Relaxed structures from a DFT study of Na on Ga's site in GaAlSb2 (P-4m2)

They can include metastable forms and reference structures, such as a clean host or a free molecule. Learned potentials proposed many of the starting structures, and made any amorphous part.

A periodic cell (Al12Ga11NaSb24, net moment 2 μB), relaxed in DD-RSH-CAM:
48
Lattice="-4.3383 -8.6766 -6.1288 4.3383 -8.6766 6.1288 -8.6766 4.3383 6.1288" pbc="T T T"
Na -4.309 -8.568 -5.695
Al -6.608 -6.506 -3.051
Sb -6.502 -8.694 -1.559
Sb -2.162 -8.681 -1.568
Sb -2.188 -13.071 -1.538
Sb -6.493 -4.323 -1.541
Sb -2.134 -4.295 -1.526
Ga -8.705 -4.339 -0.069
Ga -4.325 -8.675 -0.033
Ga -4.317 -4.345 -0.022
Sb -4.344 -10.84 1.495
Sb 0.005 -10.797 1.505
Sb -8.665 -6.51 1.488
Sb -4.342 -6.513 1.5
Sb 0.008 -6.516 1.518
Sb -8.668 -2.177 1.489
Sb -4.347 -2.155 1.468
Sb -0.001 -2.482 1.718
Sb -0.004 -14.729 1.829
Al -2.177 -10.852 3.023
Al -6.51 -6.518 3.037
Al -2.178 -6.513 3.033
Al -6.497 -2.177 3.018
Al -6.49 -10.902 3.057
Al 2.156 -10.806 3.057
Al 2.161 -6.575 3.064
Al -10.793 -6.549 3.077
Al -2.235 -2.208 3.07
Al -10.766 -2.134 3.099
Sb -6.465 -0.005 4.539
Sb -6.524 -13.03 4.588
Sb -6.504 -8.698 4.551
Sb -2.214 -8.687 4.558
Sb 2.218 -8.697 4.618
Sb -2.21 -4.375 4.602
Sb -6.499 -4.341 4.556
Ga 0.006 -8.691 5.999
Ga -4.362 -8.67 6.113
Ga -8.681 -8.596 6.052
Ga -4.368 -4.358 6.149
Ga -8.663 -4.313 6.087
Ga -0.023 -4.337 6.115
Ga -8.625 -0.038 6.062
Ga -4.332 -0.026 6.121
Sb -0.028 -6.543 7.59
Sb -4.344 -6.528 7.668
Sb -4.338 -2.186 7.666
Al -2.151 -6.473 9.177
